HSE06+BSE run on cubic ordered Ba0.25Sr0.75O in No. 221, at p = 8 GPa finished: refractive index at λ = 589 nm from the Bethe–Salpeter equation = 2.023
HSE06+BSE run on rhombohedral MgLu2GeO6 in No. 146, in the unit cell of MgIn2GeO6 finished: refractive index at λ = 589 nm from the Bethe–Salpeter equation = 1.988
HSE06+BSE run on 8H-SiC, at p = 5 GPa finished: refractive index at λ = 589 nm from the Bethe–Salpeter equation = 2.710 [experiment: SiC (moissanite, P63mc) at ambient pressure: refractive index 2.69 (single crystal)]
HSE06+BSE run on trigonal BeZnSe2 in No. 156, uniaxial [0001] strain of -4.5%, laterally clamped finished: refractive index at λ = 589 nm from the Bethe–Salpeter equation = 2.699